Calculated properties

We ran r2SCAN with HSE06 band edges on a Sc-on-Cu antisite in SrCuScS3 in Cmcm, #63 (in the growth environment that most promotes this defect) (remark: further charges may be stable) and found that its charge-state +2 formation energy (EF at the VB maximum) is 0.10 eV. We ran r2SCAN with HSE06 band edges on a N vacancy in Al7BN8 in Cm, #8 (under growth conditions most conducive to the defect, on the 2a site at (0.42, 0, 0.67)) and found that its charge-state +3 formation energy (EF at the VB maximum) is -3.49 eV, its charge-state +2 formation energy (EF at the VB maximum) is -2.68 eV, its charge-state +1 formation energy (EF at the VB maximum) is -1.47 eV, its charge-state 0 formation energy (EF at the VB maximum) is 2.70 eV, its charge-state -1 formation energy (EF at the VB maximum) is 7.25 eV and its charge-state -2 formation energy (EF at the VB maximum) is 12.37 eV.